## orthorhombic cadmium zinc beryllium sulfide (CdZn2BeS4) in No. 31
DFT-r2SCAN results
formation enthalpy: -0.98 eV/atom

## CoNi7 in P21/m
DFT-r2SCAN results
formation enthalpy: 0.03 eV/atom